Simulation summary

monoclinic HfO2 in P21/c, Sn on Hf's site next to a vacancy of O, charge -1, spin 1/2, on the O site with 3 Hf at a mean 2.08 Å, about C1 symmetry, nucleus: Hf with 6 O at 2.03 to 2.19 Å, 3.4 Å from the atom with the most spin
functional: PBEsol on HSE06 geometries
remark: the isotropic part lacks core polarization
Hf-177 isotropic HFCC: 87.6 MHz
dipolar ¹⁷⁷Hf hyperfine coupling constant T (A∥ = a_iso + 2T): 6.02 MHz